DFT results

At the DFT (r2SCAN) level, a Ga atom (bonded to 4 O; 3.22 Å from the defect) at an O vacancy holding two H (charge 0; as two H on metals; the missing O was bonded to 2 In and 2 Zn; nearest metals In at 1.9 Å, In at 2.2 Å, Zn at 2.3 Å, Zn at 2.3 Å and Ga at 3.4 Å) in reduced-density amorphous InGaZnO4 (ρ = 5.24 g cm⁻³) (remark: such values missed their lab check; a learned potential made the glass) shows a quadrupole coupling C_Q of ⁷¹Ga of 26.0 MHz and a field-gradient asymmetry η of 0.60.